r2SCAN with HSE06 band edges predicts that a zirconium atom occupying a lanthanum lattice site in orthorhombic LaZn3As3 (Pnma) (at the allowed chemical potentials that minimize its formation energy) (remark: further charges may be stable) has a defect formation enthalpy with the Fermi energy at midgap of 1.62 eV.

r²SCAN predicts that a random alloy of Sc0.25Ta0.75CoGe (Pnma) has a ΔEf of -0.43 eV/atom.

HSE06 predicts that sodium interstitial migration in fluorite-type calcium fluoride (1+ charge state) (remark: this method missed its lab check) has an E_mig for diffusion in three dimensions of 2.49 eV.

r2SCAN with HSE06 band edges predicts that an indium vacancy in monoclinic indium niobate (C2/m) (at the allowed chemical potentials that minimize its formation energy) (remark: further charges may be stable) has a defect formation enthalpy with the Fermi energy at midgap of 2.85 eV.

r2SCAN+rVV10 with HSE06 band edges gives a hydrogen interstitial defect in orthorhombic Cu2CdSnTe2S2 (Fmm2) (at the allowed chemical potentials that minimize its formation energy) (remark: further charges may be stable) an energy of formation for net charge +1 with the electron chemical potential at the VBM of 1.01 eV and an energy of formation for net charge -1 with the electron chemical potential at the VBM of 2.25 eV.

r2SCAN+rVV10 gives the (110) surface of Sr5Ge2P6 (Pbam) (ending in Sr over P, Sr and GeP) a change in distance of the outermost Sr atoms from the slab midplane on relaxation of -0.29 Å.

r²SCAN gives an orthorhombic La2CuSbS5(100) slab (Ima2) (a half layer of S termination above LaCu, from the bulk band edges) an ionization energy of 6.09 eV.

r2SCAN with HSE06 band edges gives a nickel atom occupying a calcium lattice site in antiperovskite Ca3SnO (Pm-3m) (at the allowed chemical potentials that minimize its formation energy) (remark: further charges may be stable) a defect formation enthalpy with the Fermi energy at midgap of 1.75 eV.

r²SCAN gives the (001) surface of BaNi2S4 (P21/m) (ending in Ba (out of BaS) over S (out of BaS) and S) a directionally averaged tensile surface stress of 0.2 N/m.

r2SCAN+rVV10 with HSE06 band edges gives a carbon atom occupying a phosphorus lattice site in orthorhombic BaCaMgAsP (Cmc2_1) a number of singly occupied orbitals in the 0 charge state of 1 and a number of singly occupied orbitals in the -1 charge state of 0.00.

r2SCAN+rVV10 predicts that a neutral Te vacancy in MgCd7Te8 (F-43m) (site 16e at 0.62 0.62 0.62, Te-rich) has a defect formation energy (no ionic relaxation) of 3.84 eV and a change in total magnetization of 0.0 μ_B.

r²SCAN gives a monoclinic Cr4As3(20-1) slab (Cm) (a half layer of Cr termination above As) a WF of 4.37 eV.

r2SCAN with HSE06 band edges predicts that a sulfur-on-zinc antisite defect in tetragonal ordered Cd0.5Zn0.5S (P-4m2) (at the allowed chemical potentials that minimize its formation energy) has an energy of formation for net charge +3 with the electron chemical potential at the VBM of 1.71 eV, an energy of formation for net charge +2 with the electron chemical potential at the VBM of 1.27 eV, an energy of formation for net charge +1 with the electron chemical potential at the VBM of 1.36 eV, an energy of formation for net charge 0 with the electron chemical potential at the VBM of 2.05 eV, an energy of formation for net charge -1 with the electron chemical potential at the VBM of 3.82 eV and an energy of formation for net charge -2 with the electron chemical potential at the VBM of 5.65 eV.

HSE06 gives a defect pair of a substitutional boron atom and a cobalt interstitial defect in silicon (remark: shallow levels aren't counted) an only thermodynamically stable charge state of 0 e.

r²SCAN predicts that a cubic Cu3Zn(110) slab (Pm-3m) (a half layer of Cu termination above CuZn) has a γ_surf of 1.68 J/m^2.

HSE06 gives monoclinic SrTeO3·H2O (P2_1/c) a calculated electronic band gap of a single layer of 5.55 eV.